Calculated properties

1. Ge diffusion along the Σ11 (113)[1-10] symmetric tilt grain boundary in fcc Ir: GGA-PBEsol (remark: the same calculation in r2SCAN missed its lab check) activation energy for diffusion along [1-10] (including any defect formation energy) 2.86 eV, activation energy for diffusion along [33-2] (including any defect formation energy) 3.72 eV, change in diffusion activation energy from bulk to boundary (direction of lowest activation energy) -1.01 eV, effective boundary activation energy with segregation, Qgb + E_seg, minus the bulk activation energy (lowest-Q direction) -1.59 eV
2. volume diffusion of niobium in ruthenium: RPBE (remark: the same calculation in r2SCAN missed its lab check) Arrhenius activation energy for diffusion, including any point-defect formation term 4.72 eV
3. volume diffusion of manganese in rhodium: r²SCAN (remark: this method missed its lab check) Arrhenius activation energy for diffusion, including any point-defect formation term 3.62 eV